Task: estimate the r2SCAN ΔSCF on r2SCAN+rVV10 geometries result for a surface Zr atom (bonded to 6 O, and to F of the adsorbate; 1.7 Å below the adsorbate-free surface's top heavy atom; one of 3 alike) beside reacted NF3 (split into NO (with O from the slab, with no bond to the surface) and 3 × F (on Zr)) on hydroxylated monoclinic ZrO2(-111), with 4.5 bridging OH per nm² (coverage 0.75 per nm²) (remark: its lab check passed, but had no case like this; its calibration, in a metal, may not carry over; other products may be lower; less sure for a transition metal in a compound).
Answer: binding energy Eb of the zirconium 3d5/2 level with respect to the vacuum level of the surface without adsorbates (calibrated to one measured line) 186.36 eV